With r²SCAN, we obtain for an O atom (bonded to 2 In and 1 Zn; to 3 In and 1 Zn without the defect; 3.05 Å from the defect) at interstitial H (charge -1; as a hydroxyl; nearest metals Ga at 2.4 Å, In at 2.5 Å, In at 2.6 Å, In at 2.8 Å and Ga at 3.0 Å) in low-density amorphous InGaZnO₄ (4.75 g/cm³) (remark: such values missed their lab check; a learned potential made the glass; it may ionize in a larger cell; metals trap two of the electrons, and in HSE06 such forms are almost never as stable as charge +1) a quadrupole coupling C_Q of ¹⁷O of 4.40 MHz and a field-gradient asymmetry η of 0.77.